First-principles data

InGa2Al5N8 (P-42m), tin-on-aluminum substitution (site 2 of 2), 1/10 substitution | GGA-PBE | substitution energy 4.89 eV
half-Heusler ZrCoSb, silicon-on-antimony substitution, 1/8 substitution | GGA-PBEsol | substitution energy 0.75 eV
cubic PdS2, tellurium-on-sulfur substitution, 1/16 substitution | RPBE (remark: doubtful: it includes the strain energy of another functional's geometry) | substitution energy 0.38 eV
BiSbTe3, lead-on-bismuth substitution in a sheet, 1/4 substitution | PBE+D3(BJ) (remark: doubtful: it includes the strain energy of another functional's geometry) | substitution energy 0.37 eV
Nb6BiSb (Pm-3), Sn substituting for Sb, 1 in 4 | MACE-MPA-0 (machine-learned potential) | substitution energy 0.38 eV
ZnSnPAs (Pmm2), aluminum-on-zinc substitution, 1/8 substitution | PET-MAD-S 1.6 (machine-learned potential) | substitution energy -0.34 eV
HgSe (P3221), phosphorus-on-selenium substitution, 1/12 substitution | GGA-PBE | substitution energy 1.56 eV
NbWS2Se2 (P3m1), iron-on-niobium substitution, 1/4 substitution | DFT-LDA (remark: doubtful: it includes the strain energy of another functional's geometry) | substitution energy 1.39 eV